Calculated properties

formula  space group  system  method  remark  result
V2MoGe2  P4/mbm  -  LAK  -  mean density of states in a window of roughly ±0.4 eV centred on E_F 0.784 states/eV per atom
Ni8AgCu3Sn4  P4/mmm  substitutional As impurity at the Sn site (next to 4 Ag, 2 Cu and 8 Ni), site fraction 1/8  DFT-HSE06  doubtful: it includes the strain energy of another functional's geometry  substitutional energy 0.3 eV
Rh2O3(II)-type alumina  -  substitutional Zn impurity at the Al site, site fraction 1/16  LMBJ  -  total spin moment m_s of the cell 1 μB; largest local magnetic moment (spin contribution) 0.294 μB
(100)-oriented SrCaZnP2 surface  Cmc21  8.2 Å thin film  DFT-PBEsol  -  ionization energy 3.7 eV
Ca2Rh3NiGa4  P-4m2  -  r2SCAN+SOC  -  mean density of states in a window of roughly ±0.4 eV centred on E_F 0.378 states/eV per atom
Hf2ZrTi3Sn3  Amm2  -  DFT-HSE06  doubtful: it includes the strain energy of another functional's geometry  formation energy per atom -0.4 eV/atom
Ti2Ni2Zn3  R-3m  -  DFT-r2SCAN  -  mean density of states in a window of roughly ±0.2 eV centred on E_F 0.401 states/eV per atom
(001)-oriented Pb5SSe2Te2 surface  Immm  11.0 Å thin film  WC  -  electron affinity 4.0 eV
Nb2Cu  P4/nmm  (100) surface, 8.1 Å film  vdW-DF-cx  doubtful: it includes the strain energy of another functional's geometry  surface energy σ 2.7 J m-2
Na3LiTi4Ir4Sn4  P-43m  -  DFT-PBEsol  -  Hill-averaged shear modulus G_H 64.70 GPa; isotropic Young's modulus in the Voigt–Reuss–Hill (VRH) scheme 168.7 GPa; highest Gamma-point phonon wavenumber of the calculated cell 397.9 1/cm; median optical excitation energy 2.684 eV; LiTiIrSn–NaTiIrSn mixing energy (F-43m endmembers as reference) 5.454 meV atom⁻¹; ν_VRH 0.303
ScPdNiGa  F-43m  neutral Sc-on-Pd antisite, 32-atom cell, from the pure elements  DFT-PBEsol  -  formation enthalpy 1.7 eV
Ta8W  I4/mmm  neutral Ta monovacancy (14-fold site), periodic cell with 27 atoms  optPBE-vdW  -  mean density of states in a window of roughly ±0.4 eV centred on E_F 1.220 states/eV per atom
scandium aluminate perovskite  Pnma  substitutional Mo impurity at the Al site, site fraction 1/8  DFT (LDA)  doubtful: it includes the strain energy of another functional's geometry  substitutional energy 5.6 eV
In2GaP2Sb  I-4m2  -  DFT (LDA)  doubtful: it includes the strain energy of another functional's geometry  formation energy per atom -0.2 eV/atom
Mn5BeTe6  Cm  -  DFT (LDA)  not the ground state  net magnetization 2.1 Bohr magnetons per atom
SrLa2SnO6  R3  -  PBE0  -  calculated electronic band gap 6.0 eV
ScSiSe3  R-3  sheet, 1 layer  DFT (LDA)  doubtful: it includes the strain energy of another functional's geometry  formation energy per atom -1.0 eV/atom
(100)-oriented TaNiP surface  Pnma  9.1 Å thin film  DFT-r2SCAN  -  surface energy σ 2.6 J m-2
W2Se3Te  P-6m2  neutral Se interstitial, 48-atom cell  RS-DDH  -  calculated maximum bandgap in the neighbourhood of the Fermi energy 0.940 eV; calculated occupied-unoccupied gap 0.940 eV
La3Zn2Al  P4/mmm  (110) surface, 13.0 Å film  optB88-vdW  doubtful: it includes the strain energy of another functional's geometry  surface energy σ 0.9 J m-2
(11-20)-oriented Ga3N2P surface  P3m1  8.5 Å thin film  DFT-PBEsol  -  electron affinity 4.5 eV
La3NiIr2Zn3  P-62m  -  PET-OMat-S (machine-learned potential)  -  stiffness matrix element C44 37.91 GPa; highest Gamma-point phonon wavenumber of the calculated cell 166.1 1/cm; LaIrZn–LaNiZn mixing energy (P-62m endmembers as reference) -22.58 meV atom⁻¹; ν_VRH 0.350; polycrystalline longitudinal sound velocity 3.623 km s⁻¹; aggregate shear-wave velocity V_S 1.741 km s⁻¹
Ni3Pd3AgBi  Amm2  -  PBEsol+DMFT  -  largest paramagnetic-state d-shell local moment at long times 0.583 μB; largest instantaneous d-electron local moment 1.028 μB; quasi-particle mass in units of the bare band mass 3.006
Ba2Sr7  -  (10-11) film, about 10 Å thick ({811} on the underlying cubic axes), with Ca for the outermost Sr  DFT-PBEsol  -  mean NN distance 3.959 Å; thickness excluding van der Waals radii 9.182 Å; shortest interatomic distance between a substituted site and the remainder of the film 3.711 Å